TaPd₁₂Sn₃ (P4/mmm)
functional: DFT (r2SCAN)
lattice parameter a: 3.980 Å
unit-cell edge length c: 15.97 Å

SrLaGe4 (I-4m2), (100) surface, 6.7 Å film
functional: DFT (r2SCAN)
vacuum work function: 3.51 eV

Au₄Cu₄In (I4/m), (100) surface, 4.0 Å thick film
functional: DFT-PBEsol
surface energy σ: 1.38 J/m2

Ti6PtGe2 (P-62m), neutral Pt-on-Ti antisite (6-fold site), 27-atom cell
functional: r²SCAN+SOC
density of electronic states g(E) within roughly 0.4 eV on either side of the Fermi level: 0.875 states/eV per atom

Mg₂Cu₃Ge (R3̄m)
functional: mBEEF
density of electronic states g(E) within roughly 0.4 eV on either side of the Fermi level: 0.259 states/eV per atom

Y2ScAlN4 (I-4), neutral Sc-on-Al antisite, 40-atom cell, from the pure elements
functional: DFT (r2SCAN)
defect formation energy: -1.05 eV

YNbIr₂Sb₂ (Pmn2₁), (110) surface, 8.0 Å thick film
functional: hybrid DFT (HSE06)
EA: 3.52 eV

Ca₂SeTe (P4/mmm), point defect As_{Se}, 10% As substitution
functional: hybrid DFT (HSE06)
remark: doubtful: differences from other cells or methods may come from unequal k-meshes, smearings or other settings
largest local spin magnetic moment μ_spin: 0.301 μB

Ir₂PtCuAl₈ (P422), point defect Pt_{Ir} (q = 0) (next to 8 Al and 2 Cu), periodic cell with 24 atoms
functional: DFT (r2SCAN)
density of electronic states g(E) within roughly 0.4 eV on either side of the Fermi level: 0.392 states/eV per atom

Hf₃O (P6₃22), (112̄0) surface, 5.5 Å thick film
functional: DFT-PBEsol
vacuum work function: 3.26 eV

Ca2YAu2AgIn3 (Amm2), (010) surface, 20.3 Å film
functional: r²SCAN+SOC
vacuum work function: 3.16 eV

Cu3Au-type NbIr₃, point defect Sb_{Ir}, 1/24 substitution
functional: DFT (r2SCAN)
energy of substitution: 1.96 eV

delafossite LaCuO₂ (R3̄m), point defect Nb_{La}, 1/8 substitution
functional: DFT (r2SCAN)
remark: doubtful: the moment doesn't fit the electron count, so bands are partly filled on this k-mesh
total spin magnetic moment of the cell: 0.937 μB
largest local spin magnetic moment μ_spin: 0.645 μB

Zr2Co2Sn (P4/mbm), (100) surface, 7.1 Å film
functional: HSEsol
density of electronic states g(E) within roughly 0.2 eV on either side of the Fermi level: 0.634 states/eV per atom

Au (R3̄m), (0001) surface, 4.8 Å thick film
functional: DFT (r2SCAN)
remark: doubtful
vacuum work function: 5.57 eV
experiment: Au (fcc (A1), Fm-3m): work function 4.9 eV

Mg2Rh (Cmcm)
functional: HSE12
density of electronic states g(E) within roughly 0.4 eV on either side of the Fermi level: 0.218 states/eV per atom

La₂PdGe₂ (C2/m), (010) surface, 6.6 Å thick film
functional: hybrid DFT (HSE06)
remark: doubtful: it includes the strain energy of another functional's geometry
surface energy σ: 1.25 J/m2

PdAu₄Al (Amm2)
functional: SevenNet-0 (machine-learned potential)
remark: doubtful: it relaxed to a cell whose proportions differ from the given one's by over 8%
G_VRH: 10.55 GPa
Hill Young's modulus EH: 30.88 GPa
ν_VRH: 0.464
longitudinal sound velocity vl (polycrystalline): 3.227 km/s
vt (polycrystal): 0.841 km/s
ΘD (elastic): 110.9 K

MnAlSi (Pnma), (010) surface, 4.5 Å thick film
functional: PBEsol+SOC
remark: doubtful
surface energy σ: 2.62 J/m2

CrWN₂ (Cm), point defect Al_{Cr}, 1/8 substitution
functional: MACE-MPA-0 (machine-learned potential)
energy of substitution: -1.42 eV

Mg₂CuGa₈ (Cmmm)
functional: N12
density of electronic states g(E) within roughly 0.4 eV on either side of the Fermi level: 0.368 states/eV per atom

Co₈Si (I4/mmm), (110) surface, 5.2 Å thick film
functional: DFT (r2SCAN)
vacuum work function: 4.39 eV

TiNb₃ (Fm3̄m), (110) surface, 13.8 Å thick film
functional: MACE-MPA-0 (machine-learned potential)
surface energy σ: 1.89 J/m2

InSeF (C2/m)
functional: HSE06+D3
calculated Eg (direct): 2.465 eV

C54-TiSi₂
functional: PBEsol+DMFT
maximum PM-phase persistent d-shell moment: 0.043 μB
maximum short-time (τ = 0) d-shell moment: 1.638 μB

ScNiC₂ (P4/nmm), (100) surface, 10.0 Å thick film
functional: MACE-MPA-0 (machine-learned potential)
surface energy σ: 1.72 J/m2

Sr2Cu3O5 (Cmmm), Ca substituting for Sr, 1 in 8
functional: BEEF-vdW
remark: doubtful: it includes the strain energy of another functional's geometry
energy of substitution: -0.01 eV

CdHgZn6Te8 (Cm), neutral Te vacancy (site 2 of 8), 32-atom cell, from the pure elements
functional: optB88-vdW
remark: doubtful: it includes the strain energy of another functional's geometry
defect formation energy: 2.58 eV

FeCoPtNi (I4̄m2), (100) surface, 7.3 Å thick film
functional: HISS
vacuum work function: 4.30 eV

Ga₂Al₂N₃P (R3m)
functional: DFT-PBEsol
bulk modulus B: 142 GPa

Cs2PbCd2Se4 (C2/m)
functional: rSCAN
calculated E_gap: 1.78 eV

Sc₃Ir₂Co (P3̄m1), point defect Zr_{Sc} (next to 1 Co and 7 Ir), 16.7% Zr substitution
functional: WC
density of electronic states g(E) within roughly 0.4 eV on either side of the Fermi level: 0.436 states/eV per atom
total spin magnetic moment of the cell: 1.351 μB
largest local spin magnetic moment μ_spin: 0.868 μB